First-principles data

Q: What does the learned potential PET-OMat, at its own relaxed structure and not DFT's give for TbInSb2 (P1)?
A: The mean atomic volume of the MLFF-optimized structure is 31.56 Å³/atom, the MLFF-predicted E_form after MLFF relaxation is -0.496 eV atom⁻¹ and the MLIP energy above competing phases (MLIP-relaxed structures) is 132 meV atom⁻¹.